{"compound": "tetragonal Sc₂TiZn₃ (110)", "space_group": "P4/mmm", "system": "thickness t = 4.6 Å", "method": "DFT-r2SCAN", "surface energy [J m-2]": 1.59}
{"compound": "hexagonal Ag₅Al (101̄0)", "space_group": "P6̄2m", "system": "thickness t = 12.8 Å", "method": "DFT-HSE06", "remark": "doubtful: it includes the strain energy of another functional's geometry", "surface energy [J m-2]": 0.90}